Computed values

* BaPtAuAsSb (space group P4/nmm, tetragonal): PET-OMat-S (machine-learned potential) highest Gamma-point phonon wavenumber of the calculated cell 178.5 1/cm
* Sr2TiSnO6 (space group Fm-3m): DFT-r2SCAN highest Gamma-point phonon wavenumber of the calculated cell 837.3 1/cm
* MgAlGaO4 (space group Cm, monoclinic): DFT-PBEsol highest Gamma-point phonon wavenumber of the calculated cell 726.8 1/cm, ΔE_mix vs. R3m MgAl2O4 and R3m MgGa2O4 -13.53 meV atom⁻¹
* ordered Cs0.5Rb1.5TeCl4Br2 (space group P-4m2, tetragonal): PET-MAD-S 1.6 (machine-learned potential) highest Gamma-point phonon wavenumber of the calculated cell 278.4 1/cm, ΔE_mix vs. I4/mmm Cs2TeCl4Br2 and I4/mmm Rb2TeCl4Br2 0.729 meV atom⁻¹
* LuScMn4C4 (space group F222): MACE-MPA-0 (machine-learned potential) highest Gamma-point phonon wavenumber of the calculated cell 760.1 1/cm
* ordered Hg0.2Zn0.8Se0.4S0.4Te0.2 (space group Pm, monoclinic): PET-OMat-S+D3(BJ) (machine-learned potential) highest Gamma-point phonon wavenumber of the calculated cell 309.9 1/cm, ΔE_mix vs. R3m HgZn4Se4Te and R3m HgZn4S4Te 5.705 meV atom⁻¹
* SrCaSnO4 (space group Cmcm, orthorhombic): rigid-ion Morse (force field) highest Gamma-point phonon wavenumber of the calculated cell 905.5 1/cm
* TaTi3V4Si4 (space group I4mm, tetragonal): PET-MAD-S 1.6 (machine-learned potential) highest Gamma-point phonon wavenumber of the calculated cell 421.8 1/cm, ΔE_mix vs. P4/nmm TaVSi and P4/nmm TiVSi -4.800 meV atom⁻¹
* Al2Te2Se (space group I4_1md, tetragonal): DFT-PBEsol highest Gamma-point phonon wavenumber of the calculated cell 418.0 1/cm
* La4AgAu3Si4 (space group Imm2, orthorhombic): PET-OMAD-S (machine-learned potential) highest Gamma-point phonon wavenumber of the calculated cell 295.2 1/cm
* Au2HgSiSTe3 (space group Cm, monoclinic): DFT-PBEsol highest Gamma-point phonon wavenumber of the calculated cell 478.4 1/cm
* YMoW3Cu3O12 (space group R-3, rhombohedral): MACE-MPA-0 (machine-learned potential) highest Gamma-point phonon wavenumber of the calculated cell 532.6 1/cm, ΔE_mix vs. Im-3 YW4Cu3O12 and Im-3 YMo4Cu3O12 -18.84 meV atom⁻¹